Simulation summary

compound, symmetry, case, method, remark, result
MnZnF₄, Pnc2, -, r²SCAN+rVV10, not the ground state, maximum atom-resolved spin moment 4.411 μ_B
Fe7Co3PdNi3, P4mm, -, DFT (PBEsol), -, heat of formation 0.01 eV atom⁻¹
C₂H₆Hg, P2₁/c, lattice fixed to that of C₂H₆Zn, mBEEF, doubtful, reciprocal of the direction-averaged inverse hole effective mass 1.434 m₀
RbCuWO₄, I4̄, -, AM05, -, atomic volume 19.5 Å3/atom